A substitutional Mn impurity at the Mg site (Mn_Mg) in Mg-Y-Cu compound Mg3Y2Cu (#194) (16.7% Mn) was studied in AM05, where its DOS within ~0.4 eV of EF equals 1.041 states/eV per atom, its electron spin polarization in an energy window around EF equals -17.57 %, its net spin magnetic moment per cell equals 2.731 μ_B and its largest local spin magnetic moment μ_spin equals 3.368 μ_B. Sn substituting for Ti (5-fold site) in Ti4N3 (Cmmm) (1 in 16) was studied in HSE06, where its DOS within ~0.4 eV of EF equals 0.375 states/eV per atom. the Ni-Cu compound Ni8Cu (#139) was studied in PBEsol, where its DOS within ~0.4 eV of EF equals 1.474 states/eV per atom, its electron spin polarization in an energy window around EF equals -65.02 % and its largest local spin magnetic moment μ_spin equals 0.626 μ_B. La substituting for Y in YRu2CP (C2/c) (1 in 6) was studied in HSE12s, where its DOS within ~0.4 eV of EF equals 0.275 states/eV per atom. Ba4Mg3Ag (P4/mmm) was studied in PBEsol, where its DOS within ~0.4 eV of EF equals 0.951 states/eV per atom. A substitutional Al impurity at the Fe site (Al_Fe) (next to 8 Fe) in D03 Fe3Ga (1 in 24) was studied in LDA (VWN), where its DOS within ~0.4 eV of EF equals 1.152 states/eV per atom, its electron spin polarization in an energy window around EF equals -18.02 %, its net spin magnetic moment per cell equals 40.91 μ_B and its largest local spin magnetic moment μ_spin equals 2.360 μ_B. A substitutional Y impurity at the Hf site (Y_Hf) in hafnium ruthenium germanide (Hf4Ru7Ge6) (#229) (1 in 8) was studied in LAK, where its DOS within ~0.4 eV of EF equals 0.451 states/eV per atom. Pb substituting for Ga in MgIr4Zn2Ga (P4/mmm) (1 in 4) was studied in HSE06, where its DOS within ~0.4 eV of EF equals 0.259 states/eV per atom. Within TM, a substitutional Mg impurity at the Hf site (Mg_Hf) in B1 hafnium monocarbide (1 in 16) is found to have a DOS within ~0.4 eV of EF of 0.241 states/eV per atom. Within SCAN, a substitutional Hf impurity at the Nb site (Hf_Nb) (site 2 of 7) in Ti-Nb compound Ti3Nb13 (#38) (7.69% Hf) is found to have a DOS within ~0.4 eV of EF of 1.447 states/eV per atom. A substitutional Zn impurity at the Cd site (Zn_Cd) in yttrium cadmium germanide (Y2CdGe2) (#127) (1 in 6) was studied in BEEF-vdW, where its DOS within ~0.4 eV of EF equals 0.322 states/eV per atom. the Sr-Cu-In-Sn compound Sr2Cu3InSn4 (#21) was studied in r2SCAN, where its DOS within ~0.4 eV of EF equals 0.296 states/eV per atom. Within PBEsol, a substitutional Ru impurity at the Fe site (Ru_Fe) in D019 Fe3Ge (1 in 18) is found to have a DOS within ~0.4 eV of EF of 0.878 states/eV per atom, an electron spin polarization in an energy window around EF of -22.02 %, a net spin magnetic moment per cell of 35.8 μ_B and a largest local spin magnetic moment μ_spin of 2.203 μ_B. A neutral Y antisite on the La site (Y_La) in lanthanum yttrium sulfide (La6YS8) (#139) (30-atom cell) was studied in LDA, where its DOS within ~0.4 eV of EF equals 0.413 states/eV per atom. S substituting for As in NiAs-type AlAs (P63/mmc) (5.56% S) was studied in revTPSS (remark: doubtful), where its DOS within ~0.4 eV of EF equals 0.141 states/eV per atom. Within HISS, a substitutional Ti impurity at the vanadium site (Ti_V) (site 1 of 2) in Ta-V-Mo compound TaV3Mo4 (#47) (1 in 12) is found to have a DOS within ~0.4 eV of EF of 0.719 states/eV per atom. Within PBEsol, a neutral Ti antisite on the Au site (Ti_Au) in Ti-Ru-Au compound Ti3Ru2Au (#123) (24-atom cell) is found to have a DOS within ~0.4 eV of EF of 0.779 states/eV per atom. A substitutional Cu impurity at the Ga site (Cu_Ga) in calcium rhodium gallium germanide (CaRh3GaGe) (#187) (1 in 6) was studied in r2SCAN, where its DOS within ~0.4 eV of EF equals 0.485 states/eV per atom. Within HSE06, a neutral C vacancy (next to 1 Mo and 3 Si) in MoSi7C8 (I-4m2) (32-atom cell) is found to have a DOS within ~0.4 eV of EF of 0.076 states/eV per atom, an electron spin polarization in an energy window around EF of 50.69 %, a net spin magnetic moment per cell of 3.172 μ_B and a largest local spin magnetic moment μ_spin of 1.070 μ_B. Within r2SCAN, Ba2VSe3S (#4) is found to have a DOS within ~0.4 eV of EF of 0.263 states/eV per atom, an electron spin polarization in an energy window around EF of 99.59 %, a largest local spin magnetic moment μ_spin of 1.039 μ_B and a formation energy referenced to the P21/m phases of Ba2VS4 and Ba2VSe4 of -5.580 meV/atom. Within HSE06, a substitutional Hf impurity at the Ti site (Hf_Ti) (site 1 of 3) in Ti-Rh compound Ti5Rh3 (#123) (1 in 20) is found to have a DOS within ~0.4 eV of EF of 0.485 states/eV per atom. Within HSE12, a substitutional C impurity at the N site (C_N) (site 1 of 7) in tantalum niobium nitride (Ta3Nb4N7) (#38) (14.3% C) is found to have a DOS within ~0.4 eV of EF of 0.187 states/eV per atom. Within PBEsol, a neutral Cu antisite on the Ir site (Cu_Ir) (site 1 of 2) in Zr2CrIr2CuAl2 (#115) (32-atom cell) is found to have a DOS within ~0.4 eV of EF of 0.547 states/eV per atom, an electron spin polarization in an energy window around EF of -36.93 %, a net spin magnetic moment per cell of 7.646 μ_B and a largest local spin magnetic moment μ_spin of 1.856 μ_B. Within rVV10, zirconium titanium tin sulfide (ZrTiSn2S8) (#10) is found to have a DOS within ~0.4 eV of EF of 0.211 states/eV per atom.